Task: estimate the LDA result for the (11-20) surface of In4NAs3 in R3m (6.1 Å film).
Answer: mean distance to the nearest neighbour 2.411 Å, distance between the film's outermost nuclei 4.875 Å and shortest distance between two atoms 2.060 Å

Task: estimate the PBE result for ordered Sr0.875Ca0.125 in Fm-3m, no. 225.
Answer: shear modulus (Hill average) 6.14 GPa, Young's modulus (Hill average) 15.85 GPa, elastic constant C11 15.91 GPa, elastic constant C12 10.99 GPa, elastic constant C44 11.12 GPa and energy of mixing from Sr and Ca in the Fm-3m structure 8.867 meV/atom

Task: estimate the r2SCAN result for a neutral N vacancy (next to 2 Mo and 4 W) in WMoN2 in Pmc21 (32-atom cell).
Answer: mean outward shift of the defect site's first shell of neighbours -0.017 Å and largest shift of a host atom 0.086 Å

Task: estimate the PBE result for the (001) facet of AuInSn in C2/m, no. 12 (11.6 Å film).
Answer: work function 4.05 eV

Q: What does PBEsol give for Zr substituting for Hf in C14 HfAl2 in P63/mmc (1 in 12)?
A: The substitution energy is -0.29 eV.

Q: What does PW91 give for the (11-20) facet of NbMoN2 in P-6m2, no. 187 (5.9 Å film)?
A: The theoretical band gap is 0.00 eV.

Task: estimate the MACE-MPA-0 (machine-learned potential) result for a Zn dopant on an Al site (Zn_Al) in B2 IrAl in Pm-3m, no. 221 (1 in 16).
Answer: substitution energy 1.18 eV

Task: estimate the r2SCAN result for the (10-11) facet of GeS2 in P3221, no. 154 (8.0 Å film) (remark: doubtful: it includes the strain energy of another functional's geometry).
Answer: surface energy 0.47 J/m²

Task: estimate the PBEsol result for the (10-10) facet of L11 CoPt (4.6 Å film).
Answer: surface energy 2.26 J/m²

Q: What does r2SCAN give for the (10-10) surface of Ti2HfCN2 in P-3m1 (10.7 Å film)?
A: The surface energy is 3.01 J/m².

Q: What does PBEsol give for the (11-20) surface of Li4Ag2PbBi in R3m (4.7 Å film)?
A: The mean distance to the nearest neighbour is 2.717 Å, the distance between the film's outermost nuclei is 2.907 Å and the shortest distance between two atoms is 2.675 Å.

Task: estimate the PBE+D3(BJ) result for ordered Sb2Se1.5Te1.5 in P2/m, no. 10.
Answer: mean distance from Te to its 3 nearest neighbours 3.030 Å